Computed values

Q: What does optB86b-vdW on r2SCAN geometries give for In on Rh's site in RhAl [Pm-3m] (rich limits set by the pure elements or spontaneous vacancies, ignoring other compounds) (remark: not checked against measurements; may not be converged with the cell's size)?
A: The solution energy of In under Rh-rich conditions, relative to bulk In is 4.26 eV and the solution energy of In under Al-rich conditions, relative to bulk In is 2.53 eV.

Q: What does HSE06 on r2SCAN geometries give for an extra Mn atom in amorphous HfO2 (charge +3, Fermi level at mid-gap, mean over cells' lowest sites) (remark: not checked against measurements; a learned potential made the glass; the glass settled further in some cells)?
A: The incorporation energy relative to an isolated Mn atom is -3.09 eV.